Simulation summary

When an As dangling bond (backed by two Ga and one In) with added OH near the interface of Al2O3 on In0.5Ga0.5As(110) (0.6 Å into the In0.5Ga0.5As from interface 1, the upper (110) face of In0.5Ga0.5As against Al2O3) is calculated with HISS (remark: one site in one model; a lower structure may be missing; the passivant doesn't stay bonded at the defect; the defect moves or rebonds away from this site; its depth differs with its charge; the same calculation in HSE06 missed its lab check), the defect transition level (-1/-2) above E_V of In0.5Ga0.5As is 0.23 eV.